Simulation summary

We ran rev-vdW-DF2//r2SCAN+rVV10 on MoO2Cl2 adsorbed on a full inhibitor layer of aniline (bound by aniline → C6H6N* + H*; 1.7 per nm²) on bare a-HfO2 (1.19 nm² cell) (remark: not checked against measurements; one patch of a glass that a learned potential made) and found that its molecular adsorption energy (negative if bound) is -1.32 eV.